Computed values

VASP (PBEsol with hybrid band edges) run on crystal of GaSb grown at anion share 0.7 and a temperature of 400 °C, with cadmium doping of 10^18.92 per cm³ finished: log10 of the hole concentration in cm⁻³ = 18.92, log10 of the number of compensating elementary charges per cm³ = 13.21, thermodynamic supersaturation = -0.113 eV